Calculated properties

ωB97X gives double perovskite strontium aluminum tantalate (uniaxial [001] strain of +2.4%) a calculated minimum direct energy gap of 10.31 eV, an energy relative to the unstrained structure of 4.253 meV/atom and a σ (uniaxial, tension positive) of 4.765 GPa.
PBEsol gives CaSn2Sb (space group P4/mmm) (-4.5% biaxial strain in the (001) plane) (remark: doubtful) a mean magnitude of the group velocity on the Fermi surface of 8.369 10⁵ m/s and an energy relative to the unstrained structure of 30.07 meV/atom.
MACE-MPA-0 (machine-learned potential) predicts that PbZn3TeSe2S (space group Pm) has an average volume per atom of 27.3 Å³ per atom.
LDA gives ordered Al0.5Ga0.5Te (space group Cm) (remark: doubtful: it includes the strain energy of another functional's geometry) a ΔH_mix relative to GaTe (C2/m) and AlTe (C2/m) of -9.884 meV/atom.